DFT results

DFT-r2SCAN gives Br incorporated on the B sublattice in Pt2B (P63/mmc) (substitution level 1/8) a lattice constant a of 3.061 Å, a lattice constant c of 10.09 Å, a mean distance from the doped site to its 6 nearest neighbours of 2.451 Å and a change in volume per atom of 6.622 %.
DFT-r2SCAN gives Ti4GeN2O (Amm2) a lattice constant a of 11.43 Å, a lattice constant b of 3.016 Å, a lattice constant c of 5.235 Å, a density of 5.672 g/cm³, a mean distance to the nearest neighbour of 2.167 Å and a mean distance from Ge to its 12 nearest neighbours of 2.871 Å.
DFT-r2SCAN gives Cr incorporated on the W sublattice (site 1 of 2) in TiW4Si10 (I4/mmm) (12.5% Cr doping) a lattice constant a of 3.192 Å, a lattice constant c of 39.33 Å, a mean distance from the doped site to its 10 nearest neighbours of 2.572 Å and a change in volume per atom of -1.100 %.
DFT-r2SCAN predicts that Sn substituting for In (site 2 of 3) in YSc3In3N7 (Cm) (1 in 9) has a lattice constant a of 14.33 Å, a lattice constant b of 3.282 Å, a lattice constant c of 7.966 Å, a mean distance from the doped site to its 6 nearest neighbours of 2.262 Å and a change in volume per atom of -0.188 %.
DFT-HSE06 gives LiFeAl2O6 (C2/m) (remark: not the ground state) a lattice constant a of 4.824 Å, a lattice constant b of 8.385 Å, a lattice constant c of 5.410 Å, a density of 3.475 g/cm³, a mean distance to the nearest neighbour of 1.882 Å and a β of the conventional cell of 111.7 °.
DFT-r2SCAN predicts that Ti substituting for V (site 1 of 2) in V4MoRh5 (P4/mmm) (25% Ti) has a lattice constant a of 2.749 Å, a lattice constant c of 18.35 Å, a mean distance from the doped site to its 12 nearest neighbours of 2.719 Å and a change in volume per atom of 1.855 %.
DFT-r2SCAN gives Pd4Au3 (Immm) a lattice constant a of 2.820 Å, a lattice constant b of 3.987 Å, a lattice constant c of 19.91 Å, a density of 15.08 g/cm³, a mean distance to the nearest neighbour of 2.808 Å and a shortest distance between two atoms of 2.798 Å.
DFT-HSE06 predicts that RaAgPoF (P4/nmm) has a lattice constant a of 4.722 Å, a lattice constant c of 9.992 Å, a density of 8.375 g/cm³, a mean distance to the nearest neighbour of 2.875 Å and a shortest distance between two atoms of 2.770 Å.
DFT-HSE06 gives S substituting for N (site 3 of 3) in Mg2LaNbN4 (Pmn21) (1 in 16) a lattice constant a of 7.337 Å, a lattice constant b of 6.049 Å, a lattice constant c of 5.554 Å, a mean distance from the doped site to its 3 nearest neighbours of 2.403 Å and a change in volume per atom of 3.134 %.
DFT-r2SCAN predicts that In4GaBAs6 (P1) has a lattice constant a of 4.090 Å, a lattice constant b of 8.178 Å and a lattice constant c of 9.350 Å.
DFT-PBEsol predicts that a (10-10)-oriented film of Hf2ZnC (ca. 8 Å thick, in the ordered crystal's own setting) has a lattice constant a of 3.232 Å, a lattice constant b of 14.10 Å, a mean distance to the nearest neighbour of 2.299 Å and a height between the outermost atoms of 6.715 Å.
DFT-r2SCAN predicts that As substituting for Si in Co2CuSi2 (P4/mbm) (1 in 12) has a lattice constant a of 6.575 Å, a lattice constant c of 2.577 Å, a mean distance from the doped site to its 11 nearest neighbours of 2.473 Å and a change in volume per atom of 1.107 %.